Calculated properties

- substitutional F at the O site in amorphous InGaZnO4, parent site O, CN = 3: Ga (1.83 Å), Zn (1.93 Å), Zn (1.96 Å): r2SCAN (remark: a learned potential made the glass; not checked against measurements; one site in one model; includes a lasting rearrangement of the glass) reaction energy of filling the O vacancy (negative if favourable) (from ½F2, charge 0 when empty and +1 when filled, Fermi level at the conduction band minimum) -5.09 eV, reaction energy of filling the O vacancy (negative if favourable) (from ½F2, charge +2 when empty and +1 when filled, Fermi level at the conduction band minimum) -4.12 eV
- substitutional chlorine impurity (Cl_O) in amorphous In-Ga-Zn-O of composition In:Ga:Zn = 1:1:2, averaged across sites: r2SCAN (remark: a learned potential made the glass; not checked against measurements; the sites that gave a value needn't be typical) reaction energy of filling the O vacancy (negative if favourable) (from ½Cl2, charge 0 when empty and +1 when filled, Fermi level at the conduction band minimum) -2.25 eV
- chlorine substituting for oxygen in amorphous indium zinc oxide with In:Zn = 1:2, averaged across sites: HSE06 (relaxed in HSE06) (remark: a learned potential made the glass; not checked against measurements; the sites that gave a value needn't be typical) reaction energy of filling the O vacancy (negative if favourable) (from ½Cl2, charge +2 when empty and +1 when filled, Fermi level at the conduction band minimum) -2.01 eV
- fluorine substituting for oxygen in amorphous gallium zinc oxide with Ga:Zn = 2:1, 3-fold O site, pre-defect distances 1.82/1.95 Å to Ga and 1.98 Å to Zn: r2SCAN (remark: a learned potential made the glass; not checked against measurements; one site in one model) reaction energy of filling the O vacancy (negative if favourable) (from ½F2, charge 0 when empty and +1 when filled, Fermi level at the conduction band minimum) -4.34 eV, reaction energy of filling the O vacancy (negative if favourable) (from ½F2, charge +2 when empty and +1 when filled, Fermi level at the conduction band minimum) -4.69 eV
- substitutional chlorine impurity (Cl_O) in amorphous In-Ga-Zn-O of composition In:Ga:Zn = 10:1:1, 3-fold O site, pre-defect distances 1.86/1.87 Å to Ga and 1.97 Å to Zn: r2SCAN (remark: a learned potential made the glass; not checked against measurements; one site in one model) reaction energy of filling the O vacancy (negative if favourable) (from ½Cl2, charge +2 when empty and +1 when filled, Fermi level at the conduction band minimum) -1.14 eV